formula & space group & system & functional & remark & result \\
\hline
Ag & Fm-3m & Be on Ag's site at the coherent twin boundary on (111) & RPBE on rescaled r2SCAN geometries (VASP) & not checked against measurements & E_seg at the site nearest the fault plane, negative for binding -0.010 eV \\
Ir in place of one Co atom 0.1 Å below the Co/Si-terminated CoSi(100) surface & - & - & rev-vdW-DF2 & this method missed its lab check on pure metals & energy of the impurity at this site relative to the same kind of site 4.3 Å deep (negative means more stable here) -0.59 eV \\
cubic aluminum nitride & #216 & C_Al at the (111) intrinsic stacking fault, charge state +1 & HSE06 on r2SCAN geometries (VASP) & not checked against measurements; uncertain by about 0.02 eV from the potential step across the fault & dopant segregation energy at the site closest to the fault plane, taken from the side of the polar fault with the lower dopant energy, negative values meaning segregation is favored 0.153 eV; dopant segregation energy at the most favorable site near the fault, taken from the side of the polar fault with the lower dopant energy, negative values meaning segregation is favored 0.016 eV \\
hexagonal osmium & #194 & Y solute atom at an Os lattice site near the I2 SF on (0001) & DFT (r2SCAN) & not checked against measurements & E_seg at the site nearest the fault plane, negative for binding -1.241 eV \\
Rh in place of one Si atom 2.7 Å below the Si-terminated IrSi(011) surface & - & axes b < a < c & rev-vdW-DF2 & this method missed its lab check on pure metals; a whole plane shifted sideways, so it may depend on the slab's size; reference state: a whole plane shifted sideways, so it may depend on the slab's size & energy of the impurity at this site relative to the same kind of site 4.5 Å deep (negative means more stable here) 0.32 eV \\